Calculated properties

Calculations on initially bare Al(111), after adsorbing 14.5 N per nm² (0.83 nm² cell) with r2SCAN+rVV10 (remark: a rebuilt layer, which a real surface needn't reach; from a provisional projection) yield an average ICOHP of the N-Al bonds for added N coordinated to 3 Al of -6.81 eV and a mean N-Al bond order (ICOBI) for added N bonded to 3 Al of 0.81.